First-principles data

* MgBe2Te3 (space group Cmc21): r2SCAN meta-GGA net magnetic moment μ 0.00 Bohr magnetons per atom
* Hf2Zr3Ge5 (space group Pnma): r2SCAN meta-GGA mean atomic volume 18.5 A^3/atom
* inverse spinel Mg2TiO4 (space group Imma): DFT (PBEsol) net magnetic moment μ 0.00 Bohr magnetons per atom
* FeLa2NaO6 (space group P2_1/c), neutral vacancy on the O sublattice, O-rich limit: r2SCAN+rVV10 defect formation enthalpy ΔH_f 2.49 eV
* TcNbTi (space group P3m1): r2SCAN meta-GGA B_0 190 GPa
* Ta3LiC2S2 (space group R-3m): r2SCAN meta-GGA D_calc 10.11 g cm⁻³, energy relative to competing phases 29 meV atom⁻¹, energy of cohesion 6.86 eV/atom, electronic density of states at the Fermi level N(E_F) 0.11 per eV per atom
* Cu2ZnSiS4 (copper zinc silicon sulfide) (space group C2/m): r2SCAN+rVV10 D_calc 3.94 g cm⁻³, energy of cohesion 3.99 eV/atom [measured: Cu2ZnSiS4 (orthorhombic wurtz-stannite, Pmn21): density = 3.94 g/cm³ (observed)]
* Rb3NbTeS3 (space group P1): r2SCAN+rVV10 G 8 GPa, Young's modulus 20 GPa
* In16AuBa24P31 (space group P1): r2SCAN meta-GGA calculated electronic band gap 0.87 eV
* V2Zn4O9 (space group P2_1): HSE06 hybrid DFT net magnetic moment μ 0.00 Bohr magnetons per atom
* Nb6Li5KO12 (space group P31m): r2SCAN meta-GGA B_0 149 GPa
* Ba2GeO4 (barium orthogermanate) (space group C2/m): r2SCAN meta-GGA mean surface energy of the equilibrium morphology 0.60 J/m^2, percentage of total facet area from the dominant form in the equilibrium morphology 33 %, Wulff shape flatness 1.07, elongation ratio of the Wulff shape 1.36, sphericity of the Wulff shape 0.88, 5 nm particle formation energy -2.598 eV/atom